Simulation summary

When a S(N) center in cubic ScN (dopant: S, 12.5%) is calculated with GGA-PBEsol, the theoretical gap between filled and empty levels is 0.000 eV. We ran GFN1-xTB (tight binding) on a neutral Ge(i) center in GeSi3 in #38 (+0.75% biaxial strain in the (11-20) plane, 32-atom supercell) and found that its theoretical gap between filled and empty levels is 0.000 eV. We ran GFN1-xTB (tight binding) on a neutral V(Mo) center in tungsten molybdenum selenide WMoSe4 in #187 (24-atom supercell) and found that its theoretical gap between filled and empty levels is 0.000 eV. When a Ge(Sb) center (site 1 of 2) in Y4Sb2S3 in #187 (dopant: Ge, 25%) is calculated with GGA-PBE, the theoretical gap between filled and empty levels is 0.000 eV. When In substituting for Zn (site 1 of 2) in CdZn2Te3 in P63mc (1 in 12) is calculated with optB88-vdW, the theoretical gap between filled and empty levels is 0.000 eV. We ran HSE on a neutral Sn(Se) center in a sheet of tin selenide SnSe2 (+1.5% in-plane biaxial strain, 36-atom supercell) and found that its theoretical gap between filled and empty levels is 0.751 eV. When a F(O) center (site 2 of 4) in lead calcium titanium oxide PbCaTi2O6 in #25 (dopant: F, 8.33%) is calculated with GGA-PBEsol, the theoretical gap between filled and empty levels is 0.000 eV. We ran HSE on the aluminum oxide Al6O in #166 and found that its theoretical gap between filled and empty levels is 0.000 eV.